Simulation summary

HISS predicts that amorphous InGaZnO4 with one O atom replaced by F (host O site with Zn/Ga/In/In neighbours originally at 1.97/2.01/2.11/2.54 Å) (remark: a learned potential made the glass; not checked against measurements; one site in one model) has a Fermi level, counted upwards from the conduction band minimum, at which the ion takes two electrons and parts into a neutral O vacancy and a distant ion (charge +1) of 0.22 eV.